| Compound | Case | Theory | Result |
|---|---|---|---|
| pre-reaction complex of the gas-phase protolysis NbBr5 + (CH3)3CNH2 → Nb((CH3)3CNH)Br4 + HBr | spin multiplicity 1 | ωB97X-D3(BJ) | H-Br distance (bond that the reaction forms) 2.84 Å; H-Br Mayer bond order (bond that the reaction forms) 0.00 |
| activated complex in the gas-phase protolytic reaction between BBr3 and (CH3)2NNH2 that yields BBr2NHN(CH3)2 and HBr | singlet pathway | ωB97X-D3(BJ) | H-Br distance (forming bond) 1.84 Å; H-Br Mayer bond order (forming bond) 0.48 |
| activated complex in the gas-phase protolytic reaction between SiH2Br2 and H2 that yields SiH3Br and HBr | singlet pathway | ωB97X-D3(BJ) | H-Br distance (forming bond) 1.89 Å; H-Br Mayer bond order (forming bond) 0.25 |